optB88-vdW run on AuPd2In2 (I4mm) finished: N(E) within ~0.2 eV of EF = 0.389 states/eV per atom
r2SCAN run on intermetallic Mn5Ir (Cmmm) finished: aggregate shear-wave velocity VS = 2.798 km s⁻¹, Debye temperature (elastic) = 381.1 K
PBEsol run on ordered Cd0.8Hg0.2S0.8Te0.2 (Imm2) finished: lowest Γ-point phonon frequency excluding acoustic modes (imaginary reported as negative) = 28.30 cm^-1
vdW-DF2 run on α-KrF2, at 4 GPa finished: computed direct gap Eg,dir = 2.376 eV
PBEsol run on silver aluminum indium selenide (AgAl3In2Se8) (P-4) finished: average electron effective mass = 0.15 m0
PBEsol run on intermetallic AuAgPd6In4 (P3m1) finished: N(E) within ~0.4 eV of EF = 0.355 states/eV per atom
HSE06 run on magnesium tin sulfide (MgSnS2) (P4/nmm) finished: reflectivity at 589 nm = 35.79 %, real refractive index (589 nm) = 3.947, real refractive index (193 nm) = 2.307, k at 193 nm = 1.742
MACE-MPA-0 (machine-learned potential) run on manganese palladium nickel antimonide (Mn2PdNiSb2) (R3m) finished: K0 = 97 GPa
PBEsol run on platinum manganese oxide (PtMnO2) (R-3m), on the lattice of PtCoO2 finished: N(E) within ~0.2 eV of EF = 0.464 states/eV per atom, spin polarization around the Fermi energy = -73.02 %, max. atomic spin moment ms = 1.983 μ_B
PET-OMAD-S (machine-learned potential) run on Au2ZnGeSe4 (Pmn2_1) finished: G_VRH = 13.42 GPa, isotropic Young's modulus in the Voigt–Reuss–Hill (VRH) scheme = 35.66 GPa, isotropic Poisson ratio (VRH) = 0.329, polycrystalline longitudinal sound velocity = 2.663 km s⁻¹, aggregate shear-wave velocity VS = 1.346 km s⁻¹, Debye temperature (elastic) = 156.3 K
MGGAC run on PbHOBr (P6_3mc) finished: computed direct gap Eg,dir = 3.806 eV
PET-OMat-S (machine-learned potential) run on Y2Cr2B3 (C2/m) finished: enthalpy of formation = -0.1 eV/atom